First-principles data

We ran r²SCAN on monoclinic Ca$_3$P$_4$Si$_2$ in P2$_1$/c and found that its band gap pressure coefficient is -41.6 meV/GPa, its theoretical volumetric deformation potential of the energy gap is 2.57 eV, its theoretical direct band gap deformation potential ∂E$_g$,dir/∂ln V is 2.63 eV and its bulk modulus −V(∂P/∂V) is 61.7 GPa.
We ran r2SCAN+rVV10 on tetragonal Cl$_{12}$Rb$_4$RhSb in P4/mmm and found that its ΔE$_{hull}$ is 0.0 meV/atom, its cohesive energy (E$_{coh}$) is 3.17 eV per atom, its ρ$_{calc}$ is 3.40 g/cm^3 and its energy of formation including the spin-orbit interaction is -1.629 eV per atom.
When tetragonal Al$_2$BiSe$_4$ in P4/nnc is calculated with r2SCAN+rVV10, the avg. Bader charge (Bi) is 0.86 e, the avg. Bader charge (Al) is 2.22 e and the avg. Bader charge (Se) is -1.33 e.
We ran r2SCAN+U on cubic F$_6$InMoRb$_2$ in Fm-3m and found that its EFG asymmetry parameter η at the Mo site is 0.00, its modulus of the molybdenum nuclear quadrupole coupling e²Qq/h is 0.0036 MHz, its highest pure quadrupole resonance frequency of molybdenum is 0.0011 MHz, its EFG V$_{zz}$ (F) is 6.94 ×10²¹ V/m² and its EFG asymmetry parameter η at the F site is 0.00.
When NaPbB5O9 in P21/c is calculated with r²SCAN, the EFG V$_{zz}$ (Na) is 0.99 ×10²¹ V/m², the EFG asymmetry parameter η at the Na site is 0.68, the modulus of the sodium nuclear quadrupole coupling e²Qq/h is 2.50 MHz, the highest pure quadrupole resonance frequency of sodium is 1.34 MHz, the EFG V$_{zz}$ (Pb) is -35.9 ×10²¹ V/m² and the EFG asymmetry parameter η at the Pb site is 0.54.
When monoclinic Cr$_5$GaS$_8$ in Cm is calculated with r²SCAN, the average volume per atom is 18.5 Å^3/atom.
When LaCoC2 in Amm2 is calculated with r²SCAN (remark: metallic, and in good metals electrons carry most of the heat), the Pugh's ductility index (B/G) is 1.95, the longitudinal speed of sound is 6.22 km s⁻¹, the transverse sound velocity is 3.43 km s⁻¹, the average elastic wave velocity v$_m$ is 3.82 km s⁻¹, the θ$_D$ is 477 K and the minimum lattice thermal conductivity κ$_{min}$ is 1.3 W/(m K).
We ran r²SCAN on hexagonal BaGa$_2$Ni$_3$ in P6/mmm and found that its minimum nickel–gallium bond distance d$_{min}$ is 2.46 Å and its minimum barium–gallium bond distance d$_{min}$ is 3.20 Å.